{"compound": "O vacancy holding one H in amorphous Sn-Zn oxide (Sn:Zn = 1:1)", "system": "mean over sites", "method": "HISS", "remark": "a learned potential made the glass; not checked against measurements", "reaction energy per H atom for vacancy filling by H2 gas (negative if favourable), vacancy charge 0 empty and +1 filled, E_F at the conduction band minimum [eV]": 0.09, "reaction energy per H atom for vacancy filling by H2 gas (negative if favourable), vacancy charge +2 empty and +1 filled, E_F at the conduction band minimum [eV]": -0.91}
{"compound": "one H substituting for O in amorphous SnO2", "system": "mean over sites", "method": "HSE06 hybrid DFT", "remark": "a learned potential made the glass; not checked against measurements", "reaction energy per H atom for vacancy filling by H2 gas (negative if favourable), vacancy charge 0 empty and +1 filled, E_F at the conduction band minimum [eV]": -0.60, "reaction energy per H atom for vacancy filling by H2 gas (negative if favourable), vacancy charge +2 empty and +1 filled, E_F at the conduction band minimum [eV]": 0.29}
{"compound": "O vacancy holding one H in amorphous In-Ga oxide (In:Ga = 1:2)", "system": "mean over 6 sites with 1 In + 2 Ga around the site", "method": "HSE06 hybrid DFT", "remark": "a learned potential made the glass; not checked against measurements", "reaction energy per H atom for vacancy filling by H2 gas (negative if favourable), vacancy charge +2 empty and +1 filled, E_F at the conduction band minimum [eV]": -0.24}